Computed values

Calculations on Mg on Zr's site next to Sr on Zr's site in monoclinic ZrO2 (P21/c) with hybrid DFT (HSE06) (remark: the host may rearrange around Mg_Zr–Sr_Zr(0); shallow levels aren't counted) yield an upper limit of the stable charge-state range of 0 e.
With DFT (r2SCAN), we obtain for the (001) surface of Ta4MoC4 (I4/m) (ending in Ta4MoC4 over Ta4MoC4) a specific surface energy of 2.05 J/m2.
With hybrid DFT (HSE06), we obtain for the (110) facet of Ta4Rh5Sb5 (No. 82) (a half-occupied layer of Sb termination above Rh, from the bulk band edges) an electron affinity χ of 3.37 eV.
Calculations on the (100) surface of Ge5Si11 (Cm) (ending in GeSi3 over Ge2Si2, GeSi3 and GeSi3, from the bulk band edges) with hybrid DFT (HSE06) yield a valence band maximum below the vacuum level of 5.08 eV.
Calculations on a neutral selenium monovacancy in Sc2TeSe2 (No. 71) (Se-rich) with r2SCAN+rVV10 yield a formation energy of the unrelaxed defect of 4.35 eV.
With DFT (r2SCAN), we obtain for a silicon monovacancy adjacent to a phosphorus-for-silicon substitution in zircon-type hafnium silicate (remark: P_Si–v_Si(-5) has rearranged away from the named sites; P_Si–v_Si(-5) may not be converged; P_Si–v_Si can rearrange into a lower defect) a metastable ε(4-/5-) − E_v of 4.69 eV.
Calculations on a selenium-on-zinc antisite defect in Zn2SnSe4 (No. 82) (site 2c at 0 0.5 0.25) with r2SCAN+rVV10 with HSE06 band edges yield an ε(2+/+) − E_v of 0.21 eV, an E_c − ε(2+/+) of 1.56 eV, an ε(+/0) − E_v of 0.63 eV, an E_c − ε(+/0) of 1.14 eV, an ε(0/-) − E_v of 1.40 eV and an E_c − ε(0/-) of 0.37 eV.
With DFT (r2SCAN), we obtain for the (001) surface of MgGa2V3O8 (C2/m) (ending in half a plane of Mg over Ga) a local magnetic moment of the topmost V atoms of 1.41 μ_B.
With DFT (r2SCAN), we obtain for the (001) surface of Ho2Zn(SO4)2(TeO3)2 (P-1) (ending in half a plane of Zn over O) (remark: 4f levels left out) an E_CBM − E_SS (lowest unoccupied surface state) of 0.77 eV and an isotropic part of the surface stress tensor (positive for tension) of -0.1 N/m.
With hybrid DFT (HSE06), we obtain for an yttrium-for-hafnium substitution adjacent to a tantalum-for-hafnium substitution in polar orthorhombic hafnium oxide (No. 29) (remark: the host may rearrange around Y_Hf(+1)) a complex binding energy (Fermi level at the host's own trapped hole's level, positive means attraction) of -0.02 eV.
With r2SCAN+rVV10 with HSE06 band edges, we obtain for a calcium monovacancy in CaAgBi (No. 186) (in the growth that favours it most) a ΔE_f(q = 0) with the Fermi energy at the VBM of 0.06 eV, a ΔE_f(q = -1) with the Fermi energy at the VBM of 0.07 eV and a ΔE_f(q = -2) with the Fermi energy at the VBM of 0.09 eV.
With r2SCAN+U, we obtain for Ba2CoSi2O7 (C2/c) a calculated smallest direct band-gap energy E_g,dir of 3.97 eV.